Calculated properties

Compound & Symmetry & Case & Theory & Remark & Result & observed \\
\hline
CoIn2GeO6 & R3 & - & r2SCAN meta-GGA & - & net spin moment 0.30 Bohr magnetons per atom & - \\
ordered Ba$_{0.25}$Sr$_{0.75}$Se$_{0.25}$Te$_{0.75}$ & Amm2, no. 38 & (010)-plane biaxial strain: +1% & DFT (PBEsol) & - & volume per atom 36.6 Å³/atom & - \\
PbGa$_2$Se$_2$Te$_2$ & Cccm, no. 66 & - & HISS & without LO-TO splitting & top zone-centre optical mode 277 cm^-1 & - \\
orthorhombic magnesium metasilicate perovskite & - & - & DFT (PBEsol) & - & incompressibility 244 GPa & bulk modulus 246.4 GPa (perovskite (GdFeO3 type), Hill average) \\
Zr$_3$PtS$_8$ & P-3m1, no. 164 & - & r2SCAN+D3(BJ) & - & mass density 4.651 g/cm³; mean distance to the closest neighbouring atom 2.518 Å; a-axis lattice constant 3.632 Å; average of the 6 shortest interatomic distances from the Zr site 2.555 Å & - \\
La2Cu2Se5 & P42/m & - & MACE-MPA-0 (machine-learned potential) & - & lowest zone-centre optic mode frequency (negative when imaginary) 40.41 cm^-1 & - \\
C$_{10}$H$_{10}$Br$_6$IN$_2$P & C2/m, no. 12 & under 2 GPa & r2SCAN+D4 & - & theoretical minimum direct band gap 0.641 eV & - \\
MgHg4Zn3Se8 & P3m1 & - & PET-MAD-S 1.6 (machine-learned potential) & - & volume per atom 26.6 Å³/atom & - \\
tricalcium tungstate & P2$_1$/c, no. 14 & uniaxially strained by +2.4% along [100] & MS2 & doubtful & harmonic mean of the directional hole effective masses 4.082 mₑ & - \\
RbAuH2S2 & Pm & - & SevenNet-l3i5+D3(BJ) (machine-learned potential) & doubtful: it relaxed to a cell whose proportions differ from the given one's by over 8% & formation enthalpy -0.38 eV atom⁻¹ & - \\
nickel digermanide & Cmce, no. 64 & (010)-plane biaxial strain: +1% & DFT (PBEsol) & doubtful & E$_{strain}$ 2.148 meV/atom & - \\
Rb$_2$Ga$_2$PbSn & P4mm, no. 99 & - & r2SCAN+D3(BJ) & doubtful & R(589 nm) 31.64 %; imaginary part of the refractive index at 589 nm 1.437 & - \\
BaAl$_2$SnO$_6$ & R-3, no. 148 & - & HSE06 hybrid DFT & - & theoretical minimum direct band gap 5.623 eV; harmonic mean of the directional hole effective masses 1.558 mₑ & - \\
Zr6TiV3Ag2 & Cmcm & - & r2SCAN meta-GGA & not the ground state; doubtful & formation enthalpy -0.01 eV atom⁻¹ & - \\
SrHfSb & I4/mmm, no. 139 & - & SevenNet-l3i5 (machine-learned potential) & without LO-TO splitting & top zone-centre optical mode 133 cm^-1 & - \\
ilmenite-type zinc tin trioxide & R-3, no. 148 & uniaxially strained by -2% along [0001] & DFT (PBEsol) & - & volume per atom 11.3 Å³/atom & - \\